Computed values

| crystal | case | theory | remark | ground-state spin multiplicity |
|---|---|---|---|---|
| gaseous MoMe5 | - | ωB97M-V//PBE0-D3(BJ) | - | 2 |
| gaseous Cu(MeCp) | - | ωB97M-V//PBE0-D3(BJ) | - | 1 |
| gaseous Mo(EtCp)2H2⁻ | anion of: bis(ethylcyclopentadienyl)dihydridomolybdenum | ωB97M-V//ωB97X-D3(BJ) | the ion is at best metastable | 2 |
| gaseous CrI⁻ | anion of: chromium monoiodide | ωB97M-V//ωB97X-D3(BJ) | a ground state's spin is unsure | 7 |
| gaseous HfOF⁺ | cation of: fluorooxohafnium | ωB97M-V//ωB97X-D3(BJ) | - | 1 |
| gaseous BH(AsH3)⁺ | rearranged, cation of: (arsine)hydridoboron | ωB97M-V//ωB97X-D3(BJ) | - | 2 |
| gaseous TiCp2Me⁻ | anion of: bis(cyclopentadienyl)(methyl)titanium | ωB97M-V//ωB97X-D3(BJ) | - | 3 |
| gaseous TiI | name: titanium monoiodide | ωB97M-V//ωB97X-D3(BJ) | - | 4 |
| gaseous Rh(thd)⁺ | cation of: (2,2,6,6-tetramethyl-3,5-heptanedionato)rhodium | ωB97M-V//ωB97X-D3(BJ) | - | 2 |
| gaseous Fe(C6H6)(cod) | cod: 1,5-cyclooctadiene | ωB97M-V//PBE0-D3(BJ) | - | 1 |
| gaseous ReO(NH2) | name: amidooxorhenium | ωB97M-V//ωB97X-D3(BJ) | - | 3 |
| gaseous Zr(NMe2) | - | ωB97M-V//PBE0-D3(BJ) | a ground state's spin is unsure | 2 |
| gaseous MoMe(CO) | name: carbonyl(methyl)molybdenum | ωB97M-V//ωB97X-D3(BJ) | - | 6 |
| gaseous NH2 | - | ωB97M-V//ωB97X-D3(BJ) | - | 2 |
| gaseous RuOI⁺ | cation of: iodooxoruthenium | ωB97M-V//ωB97X-D3(BJ) | a ground state's spin is unsure; spin-contaminated | 1 |
| gaseous Co(SiCl3)(CO)⁻ | anion of: carbonyl(trichlorosilyl)cobalt | ωB97M-V//ωB97X-D3(BJ) | - | 2 |